DFT results

1. BaIr3B2 (barium iridium boride) (P6/mmm, no. 191): r2SCAN enthalpy of formation -0.44 eV/atom
2. CsAu2Sn2 intermetallic (C2/m, no. 12): r2SCAN enthalpy of formation -0.32 eV/atom
3. dithallium oxide (P-3m1, no. 164): r2SCAN+rVV10 enthalpy of formation -0.68 eV/atom [observed: Tl2O (R-3m): formation enthalpy = -178.7 kJ/mol (298 K)]
4. CsInO2 (cesium indium oxide) (P63/mmc, no. 194): r2SCAN+rVV10 enthalpy of formation -1.73 eV/atom
5. AcBeSi (actinium beryllium silicide) (I41md, no. 109): PBEsol enthalpy of formation -0.40 eV/atom
6. FeCoGeAs (P21/c): r2SCAN enthalpy of formation -0.09 eV/atom
7. AcPdPbBi intermetallic (P4/nmm, no. 129): r2SCAN enthalpy of formation -0.66 eV/atom
8. antifluorite dilithium telluride: r2SCAN enthalpy of formation -1.20 eV/atom [observed: formation enthalpy = -85 kcal/mol (298 K)]
9. Ag3Bi5I12 (R3), no spin: r2SCAN enthalpy of formation -0.38 eV/atom
10. BeGa2O4 (beryllium gallium oxide) (P21/m, no. 11): r2SCAN enthalpy of formation -2.29 eV/atom
11. NbCoGa5 (P4/mmm): r2SCAN enthalpy of formation -0.21 eV/atom
12. LaRh intermetallic (Fm-3m, no. 225): PBE enthalpy of formation -0.59 eV/atom [observed: LaRh (Cmcm): formation enthalpy = -113 kJ/mol (298 K, high temperature calorimetry)]
13. Dy3RuPt2Sn3 intermetallic (P-62m, no. 189): r2SCAN enthalpy of formation -1.04 eV/atom
14. caesium hexafluoronickelate(IV) (Fm-3m, no. 225): r2SCAN enthalpy of formation -2.51 eV/atom
15. Rh4As2P3Te3 (P1): r2SCAN enthalpy of formation -0.55 eV/atom
16. Ce2ThO6 (I4/mmm): r2SCAN enthalpy of formation -3.87 eV/atom
17. lithium magnesium orthophosphate (Cmcm, no. 63): r2SCAN enthalpy of formation -2.76 eV/atom
18. Cs2NaTlF6 (Fm-3m): optB86b-vdW enthalpy of formation -2.60 eV/atom
19. Y4MgNi2In intermetallic (Amm2, no. 38): r2SCAN enthalpy of formation -0.36 eV/atom
20. VTcO6 (vanadium technetium oxide) (C2, no. 5): r2SCAN+rVV10 enthalpy of formation -1.81 eV/atom
21. MnNiCu intermetallic (Imm2, no. 44): r2SCAN enthalpy of formation -0.10 eV/atom
22. CsHf3ZrN5 (cesium hafnium zirconium nitride) (P63mc, no. 186): r2SCAN+rVV10 enthalpy of formation -1.74 eV/atom
23. La3SbS3 (Cc, no. 9): r2SCAN enthalpy of formation -2.18 eV/atom
24. Rh2GaTe (rhodium gallium telluride) (P4/nmm, no. 129): PBE enthalpy of formation -0.46 eV/atom
25. Gd3Ni intermetallic (Pnma, no. 62): r2SCAN enthalpy of formation -0.16 eV/atom
26. CsZr2TeS3 (I4/mmm): r2SCAN+rVV10 enthalpy of formation -1.60 eV/atom
27. GaNbN2 (gallium niobium nitride) (R3m, no. 160): HSE06+D3 enthalpy of formation -0.71 eV/atom
28. ThIr3B2 (P6/mmm): LDA enthalpy of formation -0.70 eV/atom
29. CuSnF6 (copper tin fluoride) (P-1, no. 2): r2SCAN enthalpy of formation -2.38 eV/atom
30. NbIrPt (Imm2): r2SCAN enthalpy of formation -0.58 eV/atom
31. Re2RuOs2 (Ama2): PBEsol enthalpy of formation -0.09 eV/atom
32. 1T-ZrS2 (P-3m1): rev-vdW-DF2 enthalpy of formation -1.64 eV/atom [observed: formation enthalpy = -577.4 kJ/mol (hexagonal, 298 K)]